| Crystal | Symmetry | Case | Functional | Result |
|---|---|---|---|---|
| Ba3FeTa2O9 | P-3m1 | - | r2SCAN | magnetic moment per atom 0.27 μ_B/atom |
| Mo2W2ReS9Te | Cm | - | r2SCAN | magnetic moment per atom 0.06 μ_B/atom |
| NbVSb4 | #8 | Hf atom occupying a Nb lattice site, substituted fraction x = 1/6 | r2SCAN+SOC | density of states N(E) averaged over approximately EF ± 0.4 eV 0.342 states/eV per atom |
| YNi2GeP | #107 | Si atom occupying a Ge lattice site, substituted fraction x = 1/5 | TASK | density of states N(E) averaged over approximately EF ± 0.4 eV 0.462 states/eV per atom |